First-principles data

GGA-PBEsol gives the band of the O-H stretch of hydrogen-bonded OH bonded to Si (one mode per cell) at the reacting site before the step O-Ru(C5H5)* + H2O → O-Ru(OH)* + CpH (earlier: RuCp2 binds at O-H and loses Cp as CpH) on α-cristobalite SiO2(101) with 4.9 single silanols per nm² (1.6 nm² cell) (remark: not checked against measurements; rough, from few k-points) a total in-plane IR intensity per cell (both components added) of 1400 km/mol.
GGA-PBEsol gives the band of the bend of OH bonded to three Hf (the higher in wavenumber of 2 such; one mode per cell) at the reacting site after the step N-H* + HfCl4 → N-HfCl3* + HCl on aminated monoclinic HfO2(001), with 3.8 bridging NH2 and 3.8 bridging OH per nm² (1.1 nm² cell) (remark: not checked against measurements; the product may have lower forms) an I_IR per cell (E ⊥ surface) of 1.0 km/mol.
GGA-PBEsol gives the band of the O-H stretch of OH bonded to Si (3 modes per cell) at the reacting site after the step O-H* + SiMe3(NMe2) → O-SiMe3* + HNMe2 on Si(111)–OH at 100% coverage of the Si atop sites (1.2 nm² per periodic cell) (remark: not checked against measurements; an idealized termination; the product may have lower forms; rough, from few k-points) a total in-plane IR intensity per cell (both components added) of 530 km/mol.
r2SCAN+rVV10 predicts that the band of the rock of CH3 bonded to Si (mixed with the bend of OH bonded to Al; the higher in wavenumber of 2 such; 4 modes per cell) at the reacting site after the step O-H* + SiMe3(NMe2) → O-SiMe3* + HNMe2 on (OH + H)/AlN(10-10) at full coverage (one OH atop each surface Al, one H atop each surface N) (0.9 nm² per periodic cell) (remark: not checked against measurements; the product may have lower forms) has an I_IR per cell (E ⊥ surface) of 37 km/mol.
rev-vdW-DF2 gives the band of the antisymmetric N-H stretch of weakly hydrogen-bonded NH2 bonded to Si (the lower in wavenumber of 2 such; 2 modes per cell) at the reacting site after the step N-H* + HfI4 → N-HfI3* + HI on (0001) face of beta-Si3N4 carrying 6.0 NH2 sites and 6.0 NH sites per nm² (1.5 nm² per periodic cell) (remark: not checked against measurements; the product may have lower forms) an I_IR per cell (E ⊥ surface) of 0.9 km/mol.
rev-vdW-DF2 predicts that the band of the antisymmetric deformation of CH3 bonded to C (the higher in wavenumber of 2 such; one mode per cell) at the reacting site before the step Et* + H* → C2H6 (earlier: C2H6 dissociates at a bond to H) on Rh(111) (clean) (1.0 nm² per periodic cell) (remark: not checked against measurements) has an I_IR per cell (E ⊥ surface) of 0.6 km/mol.
GGA-PBEsol predicts that the band of the umbrella of CH3 bonded to Si (2 modes per cell) at the reacting site after the step O-H* + O-SiMe2(NMe2)* → (O)2SiMe2* + HNMe2 (earlier: SiMe2(NMe2)2 binds at O-H and loses NMe2 as HNMe2) on hydroxylated α-Al2O3(0001), with 15.3 bridging OH per nm² (1.4 nm² cell) (remark: not checked against measurements; the product may have lower forms; rough, from few k-points) has a total in-plane IR intensity per cell (both components added) of 43 km/mol.
rev-vdW-DF2 predicts that the band of the rock of CH3 bonded to N (the lower in wavenumber of 2 such; 3 modes per cell) at the reacting site after the step SiMe3(NMe2) → SiMe3* + NMe2* on bare InAs(110) (1.6 nm² cell) (remark: not checked against measurements; the product may have lower forms) has an I_IR per cell (E ⊥ surface) of 0.7 km/mol.
r2SCAN+rVV10 predicts that the band of the Al-Cl stretch of Cl bonded to Al (mixed with the Zn-O stretch of O bonded to Al and two Zn; one mode per cell) at the reacting site after the step O-H* + O-AlCl2* → (O)2AlCl* + HCl (earlier: AlCl3 monomer binds at O-H and loses Cl as HCl) on a-InGaZnO4 (6.9 OH/nm²) (1.2 nm² per periodic cell) (remark: not checked against measurements; one small patch, and a learned potential made the glass; other bonds also changed, which the equation doesn't show; the product may have lower forms; less sure, as it couples to atoms that were held) has an I_IR per cell (E ⊥ surface) of 0.0 km/mol.
r2SCAN+rVV10 predicts that the band of the symmetric C-H stretch of CH3 bonded to N (2 modes per cell) at the reacting site after the step SiMe3(NMe2) → SiMe3* + NMe2* on Cu(111) (clean) (0.9 nm² per periodic cell) (remark: not checked against measurements; the product may have lower forms) has an I_IR per cell (E ⊥ surface) of 0.7 km/mol.
rev-vdW-DF2 gives the band of the antisymmetric In-C stretch of CH3 bonded to In (one mode per cell) at the reacting site after the step InMe3 → InMe2* + Me* on Ru(0001) with a (2×2) O adlayer at quarter-monolayer coverage in hcp hollows (1.0 nm² per periodic cell) (remark: not checked against measurements; the product may have lower forms) an I_IR per cell (E ⊥ surface) of 0.0 km/mol.
GGA-PBEsol predicts that the band of the torsion of OH bonded to Ga (one mode per cell) at the reacting site after the step O-H* + SiMe3(NMe2) → O-SiMe3* + HNMe2 on (OH + H)/GaAs(110) at full coverage (one OH atop each surface Ga, one H atop each surface As) (1.4 nm² per periodic cell) (remark: not checked against measurements; the product may have lower forms) has an I_IR per cell (E ⊥ surface) of 5.4 km/mol.
GGA-PBEsol predicts that the band of the umbrella of CH3 bonded to three Mo (mixed with the antisymmetric deformation of CH3 bonded to three Mo; one mode per cell) at the reacting site after the step OMe* → O* + CH3* (earlier: OMe is adsorbed alone) on Mo(110) (clean) (1.1 nm² per periodic cell) (remark: not checked against measurements; the product may have lower forms) has an I_IR per cell (E ⊥ surface) of 17 km/mol.
rev-vdW-DF2 predicts that the band of the bend of SH bonded to Ge and Hf (the lower in wavenumber of 2 such; one mode per cell) at the reacting site after the step S-H* + HfCl4 → S-HfCl3* + HCl on (SH + H)/Ge(100)-(2×1) with one pair on every dimer and all pairs oriented alike along the row (1.3 nm² per periodic cell) (remark: not checked against measurements; the product may have lower forms) has an I_IR per cell (E ⊥ surface) of 0.1 km/mol.